At the r2SCAN level, the SrRh$_2$Zn(10$\bar{1}$0) surface (R$\bar{3}$m, #166) (7.6 Å thick film) shows a work function Φ of 3.75 eV.

At the r²SCAN+SOC level, a (111)-oriented film of NbW (ca. 7 Å thick, outermost niobium exchanged for vanadium) (remark: doubtful) shows a work function Φ of 4.03 eV.

At the PBEsol level, the NbWMo$_4$(010) surface (Cmm2, #35) (6.7 Å thick film) shows a work function Φ of 4.80 eV.

At the r²SCAN+rVV10+SOC level, the Hf$_2$ZrIrN(110) surface (Cmcm, #63) (9.3 Å thick film) shows a work function Φ of 3.63 eV.

According to r2SCAN, the (010) surface of Y2Fe2CSn2 (C2/m) (8.1 Å film) (remark: doubtful) has a work function Φ of 4.10 eV.

According to r2SCAN, the (10-10) surface of Ti3TaIn2 (P-3m1) (12.1 Å film) has a work function Φ of 4.00 eV.

At the r2SCAN level, the (11-20) surface of Ba2ZnAl (R3m) (8.9 Å film) shows a work function Φ of 2.59 eV.

At the vdW-DF-cx level, the MgLaRhSi$_2$(100) surface (I$\bar{4}$m2, #119) (4.1 Å thick film) shows a work function Φ of 2.50 eV.